NaAlP2Se6, neutral sodium vacancy (V_{Na}) in a sheet, supercell size: 40 atoms, reference: pure elements
functional: WC
remark: doubtful: it includes the strain energy of another functional's geometry
ΔE_f: 3.30 eV

ScPt2Zn [P63/mmc], neutral Sc interstitial, 32-atom cell, from the pure elements
functional: r²SCAN+SOC
remark: doubtful: it includes the strain energy of another functional's geometry
ΔE_f: -1.34 eV

CsKCd2P2 [P-3m1], neutral phosphorus vacancy (V_{P}), supercell size: 24 atoms, reference: pure elements
functional: MACE-MPA-0 (machine-learned potential)
ΔE_f: 2.02 eV

SrMgCu10 [Pmmm], neutral Cu vacancy (site 4 of 5), 24-atom cell, from the pure elements
functional: OFR2
remark: doubtful: it includes the strain energy of another functional's geometry
ΔE_f: 0.67 eV

Ag3CuI4 [I-42m], neutral silver vacancy (V_{Ag}) (site 2 of 2), supercell size: 32 atoms, reference: pure elements
functional: DFT-LDA
ΔE_f: -0.25 eV

Sc4Ga2CN [P-3m1], neutral N-on-Sc antisite (next to 3 C), 32-atom cell, from the pure elements
functional: HSE06 hybrid DFT
remark: doubtful: it includes the strain energy of another functional's geometry
ΔE_f: 6.70 eV

Ba8Bi5Se [I-4], neutral native barium interstitial (Ba_{i}), supercell size: 28 atoms, reference: pure elements
functional: MACE-MPA-0 (machine-learned potential)
ΔE_f: 0.46 eV

Ti4NbAl11 [P4mm], neutral Ti vacancy (site 4 of 4), 64-atom cell, from the pure elements
functional: MS0
remark: doubtful: it includes the strain energy of another functional's geometry
ΔE_f: 1.98 eV

La4PtSeS2 [P2/m], neutral sulfur vacancy (V_{S}) (site 1 of 2), supercell size: 32 atoms, reference: pure elements
functional: GAM
remark: doubtful: it includes the strain energy of another functional's geometry
ΔE_f: 3.93 eV

ZrNi4Ga [F-43m], neutral Ni vacancy, 24-atom cell, from the pure elements
functional: SCAN
remark: doubtful: it includes the strain energy of another functional's geometry
ΔE_f: 1.41 eV

La5AgS8 [I-4], neutral sulfur vacancy (V_{S}) (site 2 of 2), supercell size: 28 atoms, reference: pure elements
functional: optB88-vdW
remark: doubtful: it includes the strain energy of another functional's geometry
ΔE_f: 3.79 eV

Ru3PtNi3Ge4 [P3m1], neutral Ni vacancy (site 3 of 3), 33-atom cell, from the pure elements
functional: BEEF-vdW
remark: doubtful: it includes the strain energy of another functional's geometry
ΔE_f: 0.08 eV

SrCu2Al3 [Cmcm], neutral copper-on-aluminum antisite defect (Cu_{Al}) (8-fold site), supercell size: 24 atoms, reference: pure elements
functional: HSE06 hybrid DFT
remark: doubtful: it includes the strain energy of another functional's geometry
ΔE_f: 0.54 eV

ordered Sc0.625Al0.375N [P4mm], neutral oxygen interstitial (O_{i}), supercell size: 32 atoms, reference: pure elements
functional: HSE06 hybrid DFT
remark: doubtful: it includes the strain energy of another functional's geometry
ΔE_f: -0.05 eV

Nb3Pd [Pm-3n], neutral hydrogen interstitial (H_{i}), supercell of 32 atoms, under niobium-rich conditions
functional: PET-OMAD-S (machine-learned potential)
ΔE_f: -0.14 eV

Zn5SSe2Te2 [Cm], neutral zinc vacancy (V_{Zn}) (next to 1 S and 3 Se), supercell size: 30 atoms, reference: pure elements
functional: r2SCAN meta-GGA
ΔE_f: 3.27 eV

BaCaLa [P4/nmm], neutral calcium-on-lanthanum antisite defect (Ca_{La}), supercell size: 24 atoms, reference: pure elements
functional: r2SCAN meta-GGA
ΔE_f: 0.20 eV

Ba3Ti2S7 [I4/mmm], neutral barium vacancy (V_{Ba}) (9-fold site), supercell size: 24 atoms, reference: pure elements
functional: DFT-LDA
remark: doubtful: it includes the strain energy of another functional's geometry
ΔE_f: 6.90 eV

Ga7P6As [R3m], neutral copper interstitial (Cu_{i}), supercell size: 42 atoms, reference: pure elements
functional: DFT (PBEsol)
ΔE_f: 1.97 eV

Cr2NiB2 [P4/mbm], neutral chromium-on-nickel antisite defect (Cr_{Ni}), supercell size: 40 atoms, reference: pure elements
functional: DFT (PBEsol)
ΔE_f: -0.21 eV

YbBi2O4Br [P4/mmm], neutral native bromine interstitial (Br_{i}), supercell size: 32 atoms, reference: pure elements
functional: SevenNet-l3i5 (machine-learned potential)
remark: doubtful: the result may have an error that comes from the set-up or the analysis
ΔE_f: 2.35 eV

RbNiC2N2Cl [I4/mmm], neutral carbon-on-chlorine antisite defect (C_{Cl}), supercell size: 28 atoms, reference: pure elements
functional: OFR2
remark: doubtful: it includes the strain energy of another functional's geometry
ΔE_f: 7.33 eV

Ta2WGe3Si3 [C2], neutral tantalum vacancy (V_{Ta}), supercell size: 27 atoms, reference: pure elements
functional: BEEF-vdW
remark: doubtful: it includes the strain energy of another functional's geometry
ΔE_f: 2.22 eV

Ga2GeBi [I-42d], neutral Ar interstitial, 32-atom cell, from the pure elements
functional: r2SCAN meta-GGA
remark: doubtful: it includes the strain energy of another functional's geometry
ΔE_f: 2.31 eV